HSE06-D3(BJ)//r2SCAN+rVV10 predicts that the etch step *AsH2 + *AsH → *As + AsH3(g) (AsH3 forming from AsH2 and a neighbouring AsH; once the site has reacted with 3 HBr) on (110) face of GaAs with no preadsorbed species (1.35 nm² surface cell) (remark: not checked against measurements; a better way to the gas may need less; the product's form varies between like surfaces) has a desorption energy of the gaseous product of 1.22 eV.

rev-vdW-DF2//r2SCAN+rVV10 gives the etch step (*Si)SiBr3 + Br(g) → *Si• + SiBr4(g) (Br• breaking the last Si-Si back bond; once the site has reacted with 2 HBr) on Si(111):H with one H per top Si (1.15 nm² surface cell) (remark: not checked against measurements; its electronic state is in doubt; the path was followed in a higher electronic state) a desorption energy of the gaseous product of 0.38 eV.

rev-vdW-DF2//r2SCAN+rVV10 predicts that the etch step *Ga + *AsH2 + HF(g) → *Ga-F + AsH3(g) (HF turning AsH2 into AsH3, with its F going to Ga; once the site has reacted with 2 HF) on (110) face of In0.5Ga0.5As with no preadsorbed species (1.46 nm² surface cell) (remark: not checked against measurements; a better way to the gas may need less; the alloy is an ordered stand-in) has a desorption energy of the gaseous product of 0.66 eV.

RPBE//r2SCAN+rVV10 gives the etch step *OH + *OH → *O + H2O(g) (H2O forming from OH and a neighbouring OH; once the site has reacted with 2 HF) on clean amorphous Al2O3 surface (at a site with one O that starts bonded to H at 0.97, Al at 1.86 and Al at 1.87 Å, whose 0.97 Å bond breaks, 1.11 nm² cell) (remark: not checked against measurements; includes a rearrangement after desorption; one patch of a glass that a learned potential made) a desorption energy of the gaseous product of 0.48 eV.